Calculated properties

As2S11 (#1) was studied in r2SCAN+D4, where its G-modulus equals 6 GPa and its Young's modulus equals 15 GPa. CaGe2O5 (#61) was studied in r²SCAN, where its G-modulus equals 57 GPa and its Young's modulus equals 145 GPa. Within r²SCAN, MnNi2In2 (P-3m1) is found to have a G-modulus of 53 GPa and a Young's modulus of 137 GPa. Th7Ni3 (P63mc) was studied in r²SCAN, where its G-modulus equals 28 GPa and its Young's modulus equals 75 GPa. Ti4Hf6Sc6C11 (#166) was studied in r²SCAN, where its G-modulus equals 104 GPa and its Young's modulus equals 253 GPa. Sn3HfO8 (#13) was studied in r²SCAN, where its G-modulus equals 90 GPa and its Young's modulus equals 235 GPa. Within r2SCAN+rVV10, Ti2ON2 (P1) is found to have a G-modulus of 116 GPa and a Young's modulus of 299 GPa. Within r2SCAN+rVV10, Sr2Ba2GeTe2 (#43) is found to have a G-modulus of 18 GPa and a Young's modulus of 45 GPa. Si39C41 (#82) was studied in r²SCAN, where its G-modulus equals 205 GPa and its Young's modulus equals 474 GPa. SnSc2Sm2SiO (#12) was studied in r²SCAN, where its G-modulus equals 55 GPa and its Young's modulus equals 138 GPa. beta-sulfuric anhydride was studied in r²SCAN, where its G-modulus equals 6 GPa and its Young's modulus equals 15 GPa. Ga8Al7Ge2SiAs14 (Cm) was studied in r²SCAN, where its G-modulus equals 39 GPa and its Young's modulus equals 99 GPa. VTi2N3 (#194) was studied in r²SCAN, where its G-modulus equals 189 GPa and its Young's modulus equals 457 GPa. Within r²SCAN, Hf3Si3As2Te (#12) is found to have a G-modulus of 79 GPa and a Young's modulus of 195 GPa. GaSc3Bi4Ba8O24 (#221) was studied in r²SCAN, where its G-modulus equals 88 GPa and its Young's modulus equals 218 GPa. GeSiAs (#12) was studied in r2SCAN+rVV10, where its G-modulus equals 22 GPa and its Young's modulus equals 55 GPa. Bi5Y3O8I8 (#35) was studied in r2SCAN+rVV10, where its G-modulus equals 23 GPa and its Young's modulus equals 58 GPa. Within r²SCAN, Na2PtCuSn2 (Cccm) is found to have a G-modulus of 27 GPa and a Young's modulus of 69 GPa. Within r²SCAN, Fe2NiAsTe2 (#11) is found to have a G-modulus of 13 GPa and a Young's modulus of 32 GPa. Within r2SCAN+rVV10, Mo6AcLiSe6S2 (#2) is found to have a G-modulus of 44 GPa and a Young's modulus of 112 GPa. Within r2SCAN+rVV10, V2SnBr6 (#2) is found to have a G-modulus of 8 GPa and a Young's modulus of 22 GPa. Mg26O25 (P4/mmm) was studied in r²SCAN, where its G-modulus equals 127 GPa and its Young's modulus equals 299 GPa. Ca2Se3O8 (#2) was studied in r²SCAN, where its G-modulus equals 23 GPa and its Young's modulus equals 59 GPa. Within r²SCAN, Al2MgCaLi2N4 (#7) is found to have a G-modulus of 67 GPa and a Young's modulus of 166 GPa.